compound, space group, functional, shear modulus [GPa], Young's modulus [GPa]
Y2O2Se (yttrium oxyselenide), P-3m1, r2SCAN+rVV10, 69, 174
Ba2OI2, Ibam, r2SCAN+rVV10, 11, 28
Ta3B2, P4/mbm, r2SCAN, 199, 481
Ti2Hf2N5, Cmcm, r2SCAN, 158, 392
Sn2Pb4SbAsO13, C2, r2SCAN, 73, 187
Tl2SiS4, P-1, r2SCAN+rVV10, 7, 20
Ni3Pt3Rh4Ir2O18, P3, r2SCAN+U, 97, 256
Sn3GeSe8, P-3m1, r2SCAN+rVV10, 20, 50
Al6ZnMn2Sb6Te3, R3, r2SCAN+rVV10, 25, 65
GaBaSi5, Pnma, r2SCAN, 64, 149
GaCoV6, P-4m2, r2SCAN, 99, 251
Tc2TiSb, Fm-3m, PBEsol, 105, 274
BeKP3O9, P212121, r2SCAN+rVV10, 30, 71
Ru5Zn2Te12, Pmn21, r2SCAN+rVV10, 60, 150
GeSi9C10, Pmm2, r2SCAN, 199, 460
Zn5Ga16O2N18, Cm, r2SCAN, 34, 91
GaAl2C, P3m1, r2SCAN, 37, 96
Hf2MnS4, Fd-3m, r2SCAN, 25, 69
Mg2Sc4Zr3N9, Immm, r2SCAN, 162, 389
Zn(OH)2·H2O, P1, PBEsol, 15, 39
Ba5Pd4S, P42/mmc, PBEsol, 17, 45
AlGa2SrLiN4, P42/m, r2SCAN+rVV10, 82, 205
Mn2Si, P-62m, r2SCAN, 77, 197
Sc15ZnN16, Im-3m, r2SCAN, 146, 356
Li2SnF6 (lithium hexafluorostannate), P-31m, r2SCAN, 42, 105
TaGeAs, C2/m, r2SCAN, 82, 202
CsSiCl3, R3m, r2SCAN+rVV10, 5, 13
HfPd2S6, R-3m, r2SCAN+rVV10, 23, 59
SnRb4CsP3, P21/c, r2SCAN+rVV10, 11, 28
MgTi2WN4, P63/mmc, PBEsol, 143, 365
GeBrCl2, P4/mmm, r2SCAN+rVV10, 24, 60
Rb2Te2, P63/mmc, r2SCAN+rVV10, 6, 16